O3-type CoNaO2, [1-100] axis strained by +1%, remaining dimensions unchanged; DFT-PBEsol (remark: doubtful); CBM effective mass 1.08 m0
BaO6SnTiZr (P4mm, tetragonal), ε_biax = -0.75% in the (001) plane; DFT-PBEsol (remark: doubtful); CBM effective mass 0.79 m0
HInS (Pm, monoclinic), uniaxial strain ε = -1% along [001]; r2SCAN+D3(BJ); CBM effective mass 0.33 m0
Al4AsGa2P5 (P3m1, trigonal); PBEsol+SOC; CBM effective mass 0.33 m0
Al2BaHfO6 (R32, rhombohedral); DFT-PBEsol; CBM effective mass 0.54 m0
Br2GeI2Rb2 (I4/mmm, tetragonal), ε_biax = +2% in the (001) plane; DFT-HSE06; CBM effective mass 0.23 m0
BeCd5S3Te3 (Cm, monoclinic), ε_biax = -3.6% in the (001) plane; DFT-r2SCAN; CBM effective mass 0.15 m0
C10H11NTe (P-1, triclinic); r2SCAN+D3(BJ); CBM effective mass 2.32 m0
CS14 (R-3m), at 1.5 GPa; rVV10; CBM effective mass 0.46 m0
alpha-SeSn (Pnma, orthorhombic); OFR2; CBM effective mass 0.22 m0
Rb2PbSe2 (Ibam), on the lattice of Rb2PbTe2; DFT-HSE06; CBM effective mass 1.24 m0
As5B6Sb (Cm, monoclinic), ε_biax = +1% in the (001) plane; GFN1-xTB (tight binding); CBM effective mass 0.35 m0
ScAgHfSe4 (Imma); DFT-HSE06; CBM effective mass 0.32 m0
K2NaLaF6 (I4/m); DFT-HSE06; CBM effective mass 0.56 m0
C8H26Al2N4 (P-1, triclinic); rVV10 (remark: doubtful: the cell isn't fully relaxed); CBM effective mass 1.15 m0
CO2-III, at p = 4 GPa; PBEsol+D3; CBM effective mass 1.24 m0